First-principles data

[PBEsol] AsTaO4 (space group Cmmm, #65): calculated direct band gap = 1.174 eV
[HSE06] ordered Al0.5In0.5N (space group P3m1, #156): calculated direct band gap = 1.983 eV; vs experiment: Al0.5In0.5N (alloy, wurtzite, P63mc): optical gap 2.56 eV (film, sputtered on sapphire, degenerate n-type 10^20-10^21 cm-3, Burstein-Moss shifted)